- Ag<sub>5</sub>Pd<sub>4</sub> in C2/m: SCAN R at 589 nm 58.78 %, index of refraction at 589 nm 2.419, k at 589 nm 3.433, index of refraction at 193 nm 0.983, k at 193 nm 1.344
- Al2NP in R3m, -0.8% biaxial strain in the (10-10) plane: rev-vdW-DF2 R at 589 nm 25.28 %, index of refraction at 589 nm 3.010, k at 589 nm 0.178, index of refraction at 193 nm 2.163, k at 193 nm 2.071
- B2 NiTi in Pm-3m, at 4 GPa: PBEsol R at 589 nm 31.40 %, k at 589 nm 1.386, index of refraction at 193 nm 0.773, k at 193 nm 1.870
- SnGe<sub>3</sub>Se<sub>3</sub>Te in Amm2, biaxially strained by +2% in the (100) plane: PBEsol R at 589 nm 70.60 %, index of refraction at 589 nm 4.137, k at 589 nm 5.468, index of refraction at 193 nm 1.155, k at 193 nm 2.012